First-principles data

1. Cu2PN2Br (space group P-6m2): SevenNet-l3i5 (machine-learned potential) (remark: doubtful: it relaxed to a cell whose proportions differ from the given one's by over 8%) softest optical mode frequency at q = 0 (negative if unstable) -450.6 cm^-1
2. Eu5Ag19B6 (space group P6/mmm): PBE+U magnetic moment per atom 1.2 μ_B/atom
3. TiVO4 (space group I-4m2), initial space group: Pmn21: DFT (LDA) magnetic moment per atom 0.1 μ_B/atom
4. HgGe2Br6 (space group P-3m1): DFT (LDA) (remark: doubtful: it includes the strain energy of another functional's geometry) formation enthalpy -0.8 eV atom⁻¹